Simulation summary

crystal & case & theory & remark & result \\
\hline
H-passivated Si(001)-(2×1) with nonrebonded SB step edges & reaction GeH4(g) + H* → GeH3* + H2(g) (exchange with a surface group; the molecule's Ge atom gives one of its own H atoms to the leaving group, and takes the surface's) at a surface Si atom at a step's edge, 4.73 nm² simulation cell & ωB97M-V//r2SCAN+rVV10 with a CCSD(T) cluster correction & not checked against measurements; the saddle covers only part of the step & transition-state energy relative to the adsorbed state 2.22 eV; ΔETS with reactants at infinite separation as reference 1.96 eV; Eb,rev referenced to the adsorbed products 2.17 eV; overall energy barrier including desorption (largest rise from any state to a later one) 2.22 eV \\
methylated amorphous SiO2 (a model of SiOCH), with 2.8 Si-CH3 and 1.4 OH per nm², carrying the product of O-H* + RuCp2 → O-Ru(C5H5)* + CpH & reaction Ru(C5H5)* + H2 → RuH(C5H5)* + H* (with that H on an atom that held the fragment), 1.45 nm² periodic slab model & ωB97M-V//r2SCAN+rVV10 & not checked against measurements; one patch of a glass that a learned potential made; the slab may have a lower form & ΔE‡ (from the adsorbed state) 1.00 eV; ΔE‡ relative to the separated reactants 0.54 eV; energy of the adsorbed products relative to the separated reactants 0.31 eV \\